DFT results

HSE06 gives interstitial H in the HfSiO4/Si(001) interface region (0.2 Å into the amorphous HfSiO4 from interface 2, the lower (001) face of Si against HfSiO4, bonded to 2 Si at charge +1, bonded to 1 Si at charge -1) (remark: one site in one model; shallow levels aren't counted) a stable charge with the Fermi level at the VBM of Si of 1 e and a stable charge with the Fermi level at the CBM of Si of -1 e.
HISS predicts that a Si vacancy near the interface in a Hf0.5Zr0.5O2/SiO2/Si(001) stack (4-fold Si-coordinated site in Si, 1.7 Å away from interface 1, where the upper Si(001) face meets SiO2) (remark: one site in one model; shallow levels aren't counted; a nearby site is lower; a lower state of another sort isn't counted; the defect moves or rebonds away from this site; includes a wider rearrangement of the stack) has a stable charge with the Fermi level at the VBM of Si of 2 e and a stable charge with the Fermi level at the CBM of Si of 0.00 e.
HISS gives B on Si's site near the interface of SiO2 on Si(001) (model 2) (distance from interface 1 into the amorphous SiO2: 0.6 Å) (remark: one site in one model; shallow levels aren't counted) a stable charge with the Fermi level at the VBM of Si of 1 e and a stable charge with the Fermi level at the CBM of Si of -1 e.
TASK gives B_Si in the vicinity of the HfO2/Si(001) interface (interface 1 (upper Si(001) against HfO2) + 0.0 Å into a-HfO2) (remark: one site in one model; shallow levels aren't counted; includes a wider rearrangement of the stack) a stable charge with the Fermi level at the VBM of Si of 1 e and a stable charge with the Fermi level at the CBM of Si of -1 e.
HSE06 predicts that B_Si in the vicinity of the Si3N4/Si(001) interface (located in Si, interface 1 at a distance of 0.7 Å) (remark: one site in one model; shallow levels aren't counted; includes a wider rearrangement of the stack) has a stable charge with the Fermi level at the VBM of Si of 1 e and a stable charge with the Fermi level at the CBM of Si of -1 e.